Calculations on YPa2O6 (#71) with r2SCAN yield a net spin moment of 0.11 μB/atom. Calculations on Cs2USeBr5 (#107) with r2SCAN+U yield a net spin moment of 0.00 μB/atom. With r2SCAN+rVV10, we obtain for Rb3FeS3 (#14) a net spin moment of 0.00 μB/atom. Calculations on La3NpO7 (P-1) with r2SCAN yield a net spin moment of 0.18 μB/atom.